First-principles data

compound	symmetry	method	remark	result
AgRbSe	P4/nmm, no. 129	LDA (VWN)	doubtful: the gap is so narrow that the bands may be inverted	average electron effective mass 0.08 m₀
AgCaNi	Imma, no. 74	PBEsol+DMFT	-	calculated band-gap energy 0.00 eV
F6MoV	R-3, no. 148	OFR2	-	total magnetic moment per atom 0.62 μB per atom
HfTaSi	P4/nmm	r2SCAN+SOC	-	volume per atom 17.7 Å3/atom